Computed values

ωB97M-V//ωB97X-D3(BJ) gives gaseous TiOBr (name: bromooxotitanium) (remark: not checked against measurements; unsure, as CCSD(T) disagrees) an IE_v of 8.77 eV and an IP_ad of 8.16 eV. ωB97M-V//ωB97X-D3(BJ) predicts that the CoI(CO)⁻ + CO⁺ ion-pair channel of gas-phase CoI(CO)2 under electron impact (remark: not checked against measurements; unsure, as CCSD(T) disagrees; spin-contaminated) has a minimum energy thermochemically required for the reaction at 0 K of 13.36 eV. HSE06 (partly with r²SCAN force constants) + T-matrix and Boltzmann transport gives the Ru_Si defect in silicon-I (defect conc. 1E20/cm³, charge 0) (remark: the same calculation in r2SCAN missed its lab check; from a small supercell, whose images affect the defect strongly) a mean phonon-defect scattering rate at 1 THz (force-constant perturbation only) of 0.020 ns⁻¹, a mean phonon-defect scattering rate at 1.5 THz (force-constant perturbation only) of 0.10 ns⁻¹, a mean phonon-defect scattering rate at 2 THz (force-constant perturbation only) of 0.37 ns⁻¹, a mean phonon-defect scattering rate at 3 THz (force-constant perturbation only) of 4.4 ns⁻¹, a mean phonon-defect scattering rate at 4 THz (force-constant perturbation only) of 88 ns⁻¹ and a mean phonon-defect scattering rate at 6 THz (force-constant perturbation only) of 68 ns⁻¹. ωB97M-V//ωB97X-D3(BJ) predicts that the gas-phase dissociation AlH(nBu) → AlH + nBu (remark: not checked against measurements) has a D_0 of 1.64 eV. DFT (r2SCAN) gives an O atom (bonded to 3 Ga; 2.62 Å from the defect) at interstitial H (charge -1; as H on metal; nearest metals Ga at 1.6 Å, Ga at 2.5 Å, Zn at 2.8 Å, Zn at 2.9 Å and Zn at 3.4 Å) in amorphous In-Ga-Zn oxide (In:Ga:Zn = 1:3:2) (remark: such values missed their lab check; a learned potential made the glass; usually not the lowest form at this charge; includes a lasting rearrangement of the glass) a ¹⁷O quadrupole coupling constant (C_Q) of 6.47 MHz and a ηQ of 0.06. HISS gives the S_Ge defect in diamond-cubic germanium [Fd-3m, cubic] (total magnetization (μB): 1 for q = +1, 0 for q = 0) (remark: it has rearranged away from the named sites; such values missed their lab check) a vertical photoluminescence energy for electron capture at charge +1 of 0.24 eV, an E_abs for electron photoemission to the conduction band from q = 0 (vertical) of 1.04 eV and a vertical absorption energy for exciting a valence band electron to the defect at charge +1 of 0.82 eV. r²SCAN+rVV10 gives the reaction C5H13O2Si* + H2O → C5H14O3Si + H* at a full inhibitor layer of trimethoxy(propyl)silane (bound by Si(nPr)(OMe)3 + H* → SiC5H13O2* + CH4O; 2.5 per nm²) on amorphous HfO2 with 6.7 OH per nm² (1.19 nm² cell) (remark: this method missed its lab check on layers' densities and losses; a higher saddle may lie on the way; one patch of a glass that a learned potential made) an activation barrier from the adsorbed state of 1.46 eV and a transition-state energy relative to the separated reactants of 0.73 eV. PBE0-D3(BJ)//ωB97X-D3(BJ) gives the Ru(CO)(PH3)⁻ + CO⁺ ion-pair channel of gas-phase Ru(CO)2(PH3) under electron impact (remark: not checked against measurements) a minimum energy thermochemically required for the reaction at 0 K of 15.02 eV. DFT (r2SCAN) gives polar orthorhombic (Pca21) Hf0.5Zr0.5O2 with Sr on 3.12% of the cation sites and compensating vacancies on 1.56% of the O sites ((111) film at 0% biaxial strain, one quasi-random Zr16Hf15SrO63 cell, single domain, axis 1 the long one and 3 along the polarization as counted from fluorite) (remark: not checked against measurements) a C44 of 87 GPa, a C55 of 80 GPa and a C66 of 115 GPa. harmonic transition-state theory on RPBE//rev-vdW-DF2 predicts that the reaction CCHC* → CHC* + C* on Ru(0001) precovered with 3.9 CN per nm² (slab area 1.02 × 10⁻¹⁴ cm² per cell) (remark: the layer rearranges into a higher form than its reference, and a lower one may exist) has a log10 kf(200 °C) in s⁻¹ of 1.0, a log10 kf(300 °C) in s⁻¹ of 3.2 and a log10 kf(400 °C) in s⁻¹ of 4.8. ωB97M-V/SMD//B3LYP-D4 gives the aqueous cleavage of the Si-O bond of Si(OH)F2-OSi(OH)3 (a cluster model of SiO2) by water (helped by H3PO4) (3 further explicit waters, etchant at 1 mol/L, associative path) (remark: this method missed its lab check; the change with temperature is unreliable) an overall free-energy barrier ΔG‡ (80 °C, largest climb from the reactants or any earlier minimum) of 69.9 kJ mol⁻¹, a base-10 logarithm of the per-bond Eyring rate in s⁻¹ at 80 °C and an etchant concentration of 1 mol L⁻¹ of 2.5, an overall free-energy barrier ΔG‡ (160 °C, largest climb from the reactants or any earlier minimum) of 89.3 kJ mol⁻¹ and a base-10 logarithm of the per-bond Eyring rate in s⁻¹ at 160 °C and an etchant concentration of 1 mol L⁻¹ of 2.2. DFT (r2SCAN) predicts that an O atom (bonded to 1 Ga and 3 Zn; 2.33 Å from the defect) at interstitial H (charge -1; as H on metal; nearest metals In at 1.8 Å, Zn at 1.9 Å, Zn at 1.9 Å, Zn at 2.3 Å and Ga at 3.2 Å) in amorphous multicomponent oxide with In, Ga and Zn cations in a mole ratio of 2:1:1 (remark: such values missed their lab check; a learned potential made the glass; usually not the lowest form at this charge) has a ¹⁷O quadrupole coupling constant (C_Q) of 3.73 MHz and a ηQ of 0.43. RPBE//rev-vdW-DF2 gives H atom transfer from adsorbed CH2OH to the Al-terminated Al3Ti(110) surface, leaving CHOH* an activation energy from the adsorbed reactant of 1.29 eV. r²SCAN ΔSCF on r²SCAN+rVV10 geometries gives a surface Al atom (bonded to 6 Ru and 4 Al, and to Al of the adsorbate; 0.1 Å below the adsorbate-free surface's top heavy atom) beside intact adsorbed Al(NMe2)3 on bare (110) face of RuAl (1.00 nm⁻² coverage) (remark: its lab check passed, but had no case like this) an Al 2p3/2 binding energy shift relative to the substrate peak of 0.15 eV, an initial-state Al 2p3/2 chemical shift referenced to the substrate signal of 0.31 eV and a ΔBE_final(Al 2p3/2) vs. substrate peak of -0.16 eV. PBEsol ΔSCF on r²SCAN+rVV10 geometries gives a surface As atom (bonded to 3 Ga, and to Ga of the adsorbate; 0.2 Å below the adsorbate-free surface's top heavy atom) beside reacted GaMe3 (split into C2H6Ga (on As) and CH3 (on Ga)) on bare GaAs(110) (coverage 0.74 per nm²) (remark: its lab check passed, but had no case like this; its calibration, in a metal, may not carry over; other products may be lower) a binding energy Eb of the arsenic 3d5/2 level with respect to the vacuum level of the surface without adsorbates (calibrated to one measured line) of 45.93 eV. r²SCAN + transition-state theory with a kT/h prefactor gives a Si dangling bond with two Ge back bonds and one Si back bond near the interface between a HfO2/SiO2 stack and Si0.75Ge0.25(001) strained to the Si lattice constant (0.6 Å into the Si0.75Ge0.25 from interface 4, the lower (001) face of Si0.75Ge0.25 against SiO2, total charge 0, reaction: Si-H + H′2 → Si-H′ + HH′) (remark: one path at one site in one model; the same calculation in HSE06 missed its lab check) a log10 of the ZPE-corrected forward rate constant in s⁻¹ at 125 °C of -20.1, a log10 of the ZPE-corrected forward rate constant in s⁻¹ at 400 °C of -6.4, a log10 of the backward rate constant in s⁻¹, including ZPE correction, at 125 °C of -20.1 and a log10 of the backward rate constant in s⁻¹, including ZPE correction, at 400 °C of -6.4. r²SCAN with spin–orbit coupling gives Ca2In [Pnma, orthorhombic] (r2SCAN-optimized geometry with lattice parameters b < a < c) a product of bulk resistivity and electron mean free path for current along a, with constant mean free path of 39.6 ×10⁻¹⁶ Ω m², a (ρ₀λ)_b, constant mean free path of 38.4 ×10⁻¹⁶ Ω m², a ρλ along the c axis at constant λ of 69.8 ×10⁻¹⁶ Ω m² and a ρ0λ from the directionally averaged conductivity in the constant-mean-free-path approximation of 45.7 ×10⁻¹⁶ Ω m². RPBE//rev-vdW-DF2 gives the decomposition of surface-bound CH2C(N)CH2O to surface-bound CH2C(CH2)N and oxygen adatom on Cu(111) an activation energy from the adsorbed reactant of 1.17 eV. DFT (r2SCAN) predicts that CaRhIn4 [Pmma] (r2SCAN structure, axes b < c < a) has a mean Fermi velocity vF of 8.06 ×10⁵ m/s. optB88-vdW//r²SCAN+rVV10 gives a full inhibitor layer of (3-aminopropyl)triethoxysilane (bound by APTES → SiC7H18NO2* + C2H5O*) on clean (110) facet of W (grafting density 1.3 molecules/nm², 1.48 nm² simulation cell) (remark: r2SCAN+rVV10 missed its lab check on layers' densities and losses) a mean ΔEr per molecule of -3.21 eV and a reaction energy of putting back the most weakly held molecule of -2.68 eV. B3LYP-D4/C-PCM gives the first intermediate in the aqueous cleavage of the Si-F bond of Si(OH)F2-F by water (3 further explicit waters, in pure water, associative path; at this point: adduct) a d(Si–F) for the bond to the leaving group of 1.691 angstrom. r²SCAN with a full core hole predicts that an O atom (neighbours Zn at 2.02 Å (which has 3 O), Zn at 2.03 Å (5 O), In at 2.06 Å (5 O), In at 2.15 Å (5 O); 2.67 Å from the defect) at an O vacancy (charge 0; the missing O was bonded to 3 In and 1 Zn; nearest metals Zn at 1.8 Å, In at 2.0 Å, In at 2.5 Å, In at 2.7 Å and Zn at 2.8 Å) in amorphous In-Zn oxide (In:Zn = 1:1) (1 eV broadening, energy scale calibrated to ZnO's measured peak) (remark: not checked against measurements; a learned potential made the glass) has an oxygen K-edge photoabsorption cross section at peak 1 of 3 of 0.78 Mb, a σ_abs at O K-edge peak 2 of 3 of 0.81 Mb and an O K-edge XANES peak cross-section (peak 3 of 3) of 0.93 Mb. ωB97X-D3(BJ) gives the gas-phase ligand exchange SiH(N(CH3)2)3 + AlH3 → SiH2(N(CH3)2)2 + AlH2(N(CH3)2) a r(Si–H) for the bond formed in the first product of 1.49 angstrom, a MBO(Si–H) for the new bond in the first product of 0.94, a Hirshfeld partial charge on the Si atom of the first product of 0.38 e, an Al-N distance (new bond, second product) of 1.77 angstrom, a second-product Mayer bond order for the newly created Al–N bond of 1.20 and a Hirshfeld charge on Al in the second product of 0.49 e. hybrid DFT (HSE06) predicts that the Cu_Ga defect in cubic gallium(III) phosphide (ground-state structure at each charge state q) (remark: not checked against measurements) has an E_f(strained) − E_f(unstrained) for q = -2 at EF = E_VBM, hydrostatic ΔV/V0 = -1.5% of -39 meV, an E_f(strained) − E_f(unstrained) for q = -2 at EF = E_VBM, hydrostatic ΔV/V0 = +1.5% of 34 meV, a formation energy shift for q = -2 at EF = EV under -2% in-plane biaxial strain on (001), energetically preferred orientation of -229 meV, a formation energy shift for q = -2 at EF = EV under +2% in-plane biaxial strain on (001), energetically preferred orientation of -230 meV, an E_form(ε = -1%) − E_form(ε = 0), uniaxial σ ∥ [110], q = -2, EF = EV, lowest-energy orientation of -135 meV and an E_form(ε = +1%) − E_form(ε = 0), uniaxial σ ∥ [110], q = -2, EF = EV, lowest-energy orientation of -55 meV. DFT (r2SCAN) gives the Al_Mg defect in rutile magnesium fluoride (remark: this charge state isn't settled) a nearest-neighbour Al–F distance, charge state 0 of 1.89 angstrom and an Al off-site displacement, q = 0 of 0.06 angstrom. PBEsol + Landauer transport predicts that Σ3 (111)[1-10] symmetric tilt grain boundary of CsCl-structured NiAl with substitutional S on Al sites (GB solute coverage = 1.76 atoms nm⁻²) (remark: the same calculation in r2SCAN missed its lab check on pure metals' clean boundaries; may not be converged) has a change in specific resistance relative to the clean grain boundary of 0.191 fΩ m², an ASR (area-specific resistance) of 0.870 fΩ m², a mean electron reflectance of 48.5 % and a Landauer conductance per unit area of 0.5579 ×10¹⁵ S/m². PBEsol ΔSCF on HSE06 geometries predicts that a Hf atom (bonded to 6 O at 1.91 to 2.19 Å; 1.7 Å into the monoclinic HfO2 from the interface) in a stack of monoclinic HfO2(001) slab supported on non-crystalline SiO2 (remark: atoms' shifts narrowly missed their lab check; one small model of the interface; the frozen core made Hf's shifts 21% too large in test molecules) has a ΔEB(Hf 4f) relative to the average inside monoclinic HfO2 of -0.31 eV, an initial-state part of the Hf 4f shift (relative to the mean line inside the monoclinic HfO2) of -0.49 eV and a final-state (screening) part of the Hf 4f shift (relative to the mean line inside the monoclinic HfO2) of 0.18 eV. RPBE//r²SCAN+rVV10 gives the removal of one surface atom as GeBr4(g) on initially bare Si0.5Ge0.5(100), with buckled dimers (p(2×2)), after adsorbing 6.5 Br per nm² (1.23 nm² cell) (remark: not checked against measurements; an upper bound; one random arrangement of the alloy) an energy cost of removal at the easiest site found, with any ligands abstracted from the surface of 4.57 eV. hybrid DFT (HSE06) predicts that the Ag_i defect in wurtzite gallium(III) nitride (ground-state structure at each charge state q) (remark: not checked against measurements) has a lowest principal value of the elastic dipole tensor for q = +1, EF = E_VBM (positive = expansive) of 21.9 eV, a second-largest principal value of the elastic dipole tensor Pij at q = +1 with the Fermi level at the valence band edge (positive sign for expansion) of 23.5 eV and a highest principal component of the elastic dipole tensor, P_max (charge state +1, Fermi level at the valence band maximum, positive for expansion of the host) of 27.2 eV. ωB97M-V//ωB97X-D3(BJ) gives the gas-phase dissociation GeF(dmamp) → Ge(dmamp) + F (dmamp: 1-dimethylamino-2-methyl-2-propoxo) (remark: not checked against measurements) a D_0 of 5.78 eV. PBEsol on r²SCAN geometries predicts that an extra Co atom in hydrogenated amorphous silicon carbide (SiC:H) with 42% H (charge -1, Fermi level at mid-gap, mean over cells' lowest sites) (remark: not checked against measurements; the glass is a bond-switching model; the glass settled further in some cells) has a solution energy referenced to bulk Co of 1.37 eV and a dissolution energy with respect to a free Co atom of -4.45 eV. PBEsol + Boltzmann transport with a constant relaxation time gives NaCl-type scandium monoselenide (r2SCAN-relaxed structure) (remark: the same calculation in r2SCAN missed its lab check on Hall coefficients for a constant mean free path; the lattice has imaginary phonons at 295 K in one or more functionals) a weak-field ordinary Hall coefficient at 295 K of -2.00 ×10⁻¹⁰ m³/C.